First-principles data

formula & symmetry & system & theory & remark & result \\
\hline
Cu$_2$InAlSe$_4$ & I-4 & - & DFT-HSE06 & - & lattice thermal conductivity (LTC) along the highest-LTC direction, HSE06-BTE, 300 K 5.11 W/mK \\
CsHoZnTe$_3$ & Cmcm & - & DFT-HSE06 & - & lattice thermal conductivity (LTC) along the highest-LTC direction, HSE06-BTE, 300 K 1.27 W/mK \\
scheelite ZrGeO$_4$ & - & temperature: 300 & DFT-HSE06 & - & lattice thermal conductivity (LTC) along the highest-LTC direction, HSE06-BTE, 300 K 14.99 W/mK; directionally averaged lattice thermal conductivity κ$_L$ of the isotopically pure crystal at 300 K from the HSE06 phonon BTE 13.36 W/mK; relative weight of the four-phonon channel in the scattering of phonons that carry heat, from HSE06-based Boltzmann transport at 300 K 2.1 %; mean free path above which phonons carry half of the heat at 300 K (Boltzmann transport, HSE06) 32.7 nm; a-axis lattice thermal conductivity at 300 K (BTE, HSE06) 14.99 W/mK; phononic thermal conductivity κ$_{ph}$ parallel to the crystallographic b axis at 300 K from the BTE at the HSE06 level 14.99 W/mK \\
Hg$_3$CdTe$_4$ & P-43m & temperature: 300 & DFT-HSE06 & k-mesh untested & lattice thermal conductivity (LTC) along the highest-LTC direction, HSE06-BTE, 300 K 1.11 W/mK; directionally averaged lattice thermal conductivity κ$_L$ of the isotopically pure crystal at 300 K from the HSE06 phonon BTE 1.11 W/mK; a-axis lattice thermal conductivity at 300 K (BTE, HSE06) 1.11 W/mK; phononic thermal conductivity κ$_{ph}$ parallel to the crystallographic b axis at 300 K from the BTE at the HSE06 level 1.11 W/mK; lattice thermal cond. κ$_{latt}$ ∥ c (T = 300 K, HSE06, Boltzmann eq.) 1.11 W/mK \\
Bi6NpO12 & R-3 & temperature: 300 & HSE06+D3 & without scattering by spins & lattice thermal conductivity (LTC) along the highest-LTC direction, HSE06-BTE, 300 K 2.80 W/mK; directionally averaged lattice thermal conductivity κ$_L$ of the isotopically pure crystal at 300 K from the HSE06 phonon BTE 2.25 W/mK; a-axis lattice thermal conductivity at 300 K (BTE, HSE06) 1.98 W/mK; phononic thermal conductivity κ$_{ph}$ parallel to the crystallographic b axis at 300 K from the BTE at the HSE06 level 1.98 W/mK; lattice thermal cond. κ$_{latt}$ ∥ c (T = 300 K, HSE06, Boltzmann eq.) 2.80 W/mK \\
CaCu(SeO$_3$)$_2$ & C2/c & temperature: 300 & DFT-HSE06 & without scattering by spins & lattice thermal conductivity (LTC) along the highest-LTC direction, HSE06-BTE, 300 K 3.79 W/mK; directionally averaged lattice thermal conductivity κ$_L$ of the isotopically pure crystal at 300 K from the HSE06 phonon BTE 2.74 W/mK; a-axis lattice thermal conductivity at 300 K (BTE, HSE06) 1.87 W/mK; phononic thermal conductivity κ$_{ph}$ parallel to the crystallographic b axis at 300 K from the BTE at the HSE06 level 3.79 W/mK; lattice thermal cond. κ$_{latt}$ ∥ c (T = 300 K, HSE06, Boltzmann eq.) 2.50 W/mK \\
Sc$_6$TeO$_{12}$ & R-3 & temperature: 300 & DFT-HSE06 & - & lattice thermal conductivity (LTC) along the highest-LTC direction, HSE06-BTE, 300 K 9.52 W/mK; directionally averaged lattice thermal conductivity κ$_L$ of the isotopically pure crystal at 300 K from the HSE06 phonon BTE 7.96 W/mK; relative weight of the four-phonon channel in the scattering of phonons that carry heat, from HSE06-based Boltzmann transport at 300 K 12.0 %; mean free path above which phonons carry half of the heat at 300 K (Boltzmann transport, HSE06) 55.7 nm; a-axis lattice thermal conductivity at 300 K (BTE, HSE06) 7.16 W/mK; phononic thermal conductivity κ$_{ph}$ parallel to the crystallographic b axis at 300 K from the BTE at the HSE06 level 7.16 W/mK \\
chalcopyrite CuBSe$_2$ & I-42d & temperature: 300 & DFT-HSE06 & - & lattice thermal conductivity (LTC) along the highest-LTC direction, HSE06-BTE, 300 K 6.98 W/mK; directionally averaged lattice thermal conductivity κ$_L$ of the isotopically pure crystal at 300 K from the HSE06 phonon BTE 6.73 W/mK; relative weight of the four-phonon channel in the scattering of phonons that carry heat, from HSE06-based Boltzmann transport at 300 K 7.0 %; mean free path above which phonons carry half of the heat at 300 K (Boltzmann transport, HSE06) 101.3 nm; a-axis lattice thermal conductivity at 300 K (BTE, HSE06) 6.19 W/mK; phononic thermal conductivity κ$_{ph}$ parallel to the crystallographic b axis at 300 K from the BTE at the HSE06 level 6.19 W/mK \\